## Ruddlesden-Popper Ca3Zr2O7, (001) film at +2% biaxial strain, space group Cmc21, the ideal Ruddlesden-Popper cell's axes a ≤ b
r²SCAN+rVV10 results
remark: not checked against measurements
polar displacement parallel to a averaged over zirconium sites: 0.052 Å
average Zr polar off-centering along b: 0.052 Å
site-averaged Zr polar displacement δ$_c$: 0.000 Å
ionic polarisation using formal charges: 15.6 μC cm⁻²